Simulation summary

crystal, space group, system, functional, remark, result
Si-I, -, "In_Si-C_Si complex, charge 0, spin 1/2, about Cs symmetry, nucleus: Si with 4 Si at 2.36 Å, 3.78 Å from the atom with the most spin, mean of 2 alike, the higher in isotropic coupling's size of 2 such", r2SCAN on HSE06 geometries, the cell is far too small for this state, net unpaired spin inside the atomic Voronoi polyhedron 0.020 electrons
4H-SiC, P63mc, "Mg on Si's site next to Sc on Si's site, 4H polytype, charge 0, spin 3/2, on the hexagonal site of Si and the quasi-cubic site of Si, about Cs symmetry, nucleus: Sc with 4 C at 2.10 to 2.15 Å, part of the defect, 2.1 Å from the atom with the most spin", HSE06, the ground state is unsure, net unpaired spin inside the atomic Voronoi polyhedron 0.068 electrons; net s-electron spin within the atom's projector augmented-wave sphere 0.003 electrons; p-orbital spin population in the atom's PAW sphere 0.021 electrons; N_d↑ − N_d↓ in the atom's PAW sphere 0.068 electrons
m-HfO2, -, "Zr_Hf-Zr_Hf complex, charge -1, spin 1/2, about C1 symmetry, nucleus: Hf with 7 O at 2.03 to 2.25 Å, 3.35 Å from the atom with the most spin", PBEsol on HSE06 geometries, -, net unpaired spin inside the atomic Voronoi polyhedron 0.040 electrons
hafnium zirconium oxide HfZrO4, Pc, "Y_Hf-Al_Hf complex, polar orthorhombic phase, Hf and Zr in alternate (001) planes, charge -1, spin 1/2, about C1 symmetry, nucleus: Y with 7 O at 2.14 to 2.56 Å, part of the defect, 2.56 Å from the atom with the most spin", r2SCAN on HSE06 geometries, this charge is never the stable one, net unpaired spin inside the atomic Voronoi polyhedron 0.001 electrons
A-La2O3, -, "V_O-F_O complex, charge -1, spin 1, on the O site with 6 La at a mean 2.73 Å and the O site with 4 La at a mean 2.39 Å, about Cs symmetry, nucleus: La with 7 O at 2.36 to 2.78 Å, 5.37 Å from the atom with the most spin, mean of 2 alike", DD-PBE0 on HSE06 geometries, -, net unpaired spin inside the atomic Voronoi polyhedron 0.021 electrons
baddeleyite (ZrO2), -, "V_O-Nb_Zr complex, charge -2, spin 1/2, on the O site with 4 Zr at a mean 2.21 Å, about C1 symmetry, nucleus: Zr with 7 O at 2.05 to 2.28 Å, 3.47 Å from the atom with the most spin", DD-PBE0 on HSE06 geometries, -, net unpaired spin inside the atomic Voronoi polyhedron 0.002 electrons